Calculated properties

a 5-layer stack of InSe in AbbA BccB CaaC BccB CaaC stacking, sites lettered from the bottom, anions in capitals by r2SCAN+rVV10 (remark: not checked against measurements) -> mean electrostatic potential at layer 2's atoms minus layer 1's (from the bottom) 13.1 mV, electron transfer upward from layer 1 to layer 2 0.19 ×10¹² cm⁻², mean electrostatic potential at layer 3's atoms minus layer 2's (from the bottom) -0.5 mV, electron transfer upward from layer 2 to layer 3 0.34 ×10¹² cm⁻², mean electrostatic potential at layer 4's atoms minus layer 3's (from the bottom) 2.0 mV, electron transfer upward from layer 3 to layer 4 -0.32 ×10¹² cm⁻²
a 4-layer stack of MoSi2N4 in AbBcBbA CaAbAaC AbBcBbA BcCaCcB stacking, sites lettered from the bottom, anions in capitals by rev-vdW-DF2 (remark: not checked against measurements) -> mean electrostatic potential at layer 2's atoms minus layer 1's (from the bottom) -129.6 mV, mean electrostatic potential at layer 3's atoms minus layer 2's (from the bottom) 134.0 mV, mean electrostatic potential at layer 4's atoms minus layer 3's (from the bottom) 132.8 mV
6-layer MoS2 in the AbA CaC AbA BcB CaC AbA stacking sequence, sites labeled bottom to top, uppercase for anions and lowercase for cations by rev-vdW-DF2 (remark: not checked against measurements) -> mean electrostatic potential at layer 2's atoms minus layer 1's (from the bottom) 70.4 mV, mean electrostatic potential at layer 3's atoms minus layer 2's (from the bottom) -62.1 mV, mean electrostatic potential at layer 4's atoms minus layer 3's (from the bottom) -63.4 mV, mean electrostatic potential at layer 5's atoms minus layer 4's (from the bottom) -63.4 mV, mean electrostatic potential at layer 6's atoms minus layer 5's (from the bottom) -71.6 mV